| Crystal | Case | Functional | Remark | Net Bader charge on the adsorbate [e] | Work function change on adsorption [eV] | Magnitude of the adsorbate's Hirshfeld spin moment [μB] |
|---|---|---|---|---|---|---|
| atomic Cl adsorbed on bare NiSi(010), in the setting Pnma, whose b is the shortest axis | coverage 0.89 per nm² | r2SCAN+rVV10 | the thin slab distorts; the surface is metastable, as it has a lower form | -0.78 | 0.15 | 0.00 |
| MoCl₅ on clean Mo(110) | intact molecule, surface coverage 0.89 nm^-2 | r2SCAN+rVV10 | at best metastable, as a reacted form is lower in r2SCAN+rVV10 | -1.80 | 0.80 | 0.75 |